{"formula": "Al2NP", "sg": "P-4m2", "case": "C_N, 1 in 8", "xc": "DFT (PBEsol)", "energy of substitution [eV]": 2.83}
{"formula": "Ba4TiRu3O12", "sg": "R-3m", "xc": "DFT (PBEsol)", "density of states within about 0.4 eV of the Fermi energy [states/eV per atom]": 0.448, "spin polarization ratio near the Fermi energy [%]": -14.61, "largest on-site spin moment [Bohr magnetons]": 0.660}
{"formula": "TiIr2Co3Al2", "sg": "P-4m2", "case": "neutral Al_Co (8-fold site), 32-atom cell", "xc": "DFT (r2SCAN)", "density of states within about 0.4 eV of the Fermi energy [states/eV per atom]": 0.371, "spin polarization ratio near the Fermi energy [%]": 7.42, "net magnetic moment of the simulation cell (spin only) [Bohr magnetons]": 16, "largest on-site spin moment [Bohr magnetons]": 2.116}
{"formula": "In5Ga3Te2Se6", "sg": "Cm", "xc": "rVV10", "remark": "without LO-TO splitting", "highest-frequency Γ mode without LO–TO splitting [cm-1]": 239}
{"formula": "Au4Ag4Sn", "sg": "I4/mmm", "case": "(110) surface, 6.3 Å film", "xc": "DFT (r2SCAN)", "calculated energy band gap [eV]": 0.00}
{"formula": "FeBi2SnO6", "sg": "P21/c", "case": "(010) surface, 6.0 Å film", "xc": "r2SCAN+rVV10", "largest on-site spin moment [Bohr magnetons]": 3.450}
{"formula": "Cd5S3Te2", "sg": "Imm2", "xc": "DFT (PBEsol)", "atomic volume [Å³/atom]": 28.1}
{"formula": "Zn6Cd2SeTe7", "sg": "Pmm2", "xc": "DFT-LDA", "remark": "doubtful: it includes the strain energy of another functional's geometry", "mixing energy relative to Zn8SeTe7 and Cd8SeTe7 in the Pmm2 structure [meV atom⁻¹]": 17.49}
{"formula": "B5N4P", "sg": "Imm2", "case": "Si substituting for N (site 2 of 2), 1 in 20", "xc": "BEEF-vdW", "remark": "doubtful: it includes the strain energy of another functional's geometry", "energy of substitution [eV]": 7.17}
{"formula": "Mg2Rh5AlB2", "sg": "P4/mbm", "case": "Ni_Rh (4-fold site), 5% Ni", "xc": "DFT (r2SCAN)", "density of states within about 0.4 eV of the Fermi energy [states/eV per atom]": 0.262}
{"formula": "Rb2KCu3As2", "sg": "R-3m", "xc": "DFT (r2SCAN)", "bulk modulus B0 [GPa]": 25}
{"formula": "NbCr2Se6", "sg": "C2/m", "case": "2D sheet, 2 layers", "xc": "hybrid DFT (HSE06)", "density of states within about 0.2 eV of the Fermi energy [states/eV per atom]": 0.225, "spin polarization ratio near the Fermi energy [%]": 35.14, "largest on-site spin moment [Bohr magnetons]": 3.032}